DFT results

| crystal | symmetry | case | theory | net spin moment of the cell [μB] | largest spin moment on one atom [μB] |
|---|---|---|---|---|---|
| GeSi5N8 | Pm | S substituting for N (site 3 of 8), 1 in 16 | DFT-LDA | 1 | 0.339 |